First-principles data

| Formula | Case | Functional | Remark | Result |
|---|---|---|---|---|
| the reaction CCCHCHCC* → CHCHCC* + C2* on Mo(321) | - | r2SCAN+rVV10//rev-vdW-DF2 | the same calculation in rev-vdW-DF2 missed its lab check | activation barrier from the adsorbed reactant 0.93 eV |
| decomposition of surface-bound CHCHCH(O)CHCCC to surface-bound CCHCH(O)CHCCC and hydrogen adatom on Ru(10-11) | - | RPBE//rev-vdW-DF2 | - | activation barrier from the adsorbed reactant 0.20 eV |
| reaction Ir(acac)(CO)2* → Ir(acac)(CO)* + CO* on Ir(111) | acac: acetylacetonate | rev-vdW-DF2 | this method missed its lab check | activation barrier from the adsorbed reactant 0.42 eV; energy of the transition state relative to the gas-phase reactant -2.57 eV |
| scission of surface-bound CCHCHCHCCCH2CO into surface-bound CH2CCCHCHCHC and CO on Rh(211) | - | rev-vdW-DF2 | this method missed its lab check | activation barrier from the adsorbed reactant 0.36 eV |